Within WC, Ga₂AlInO₆ (Cm) (remark: doubtful: it includes the strain energy of another functional's geometry) is found to have a mixing enthalpy with respect to Cm GaAlO₃ and Cm GaInO₃ of 0.045 meV per atom.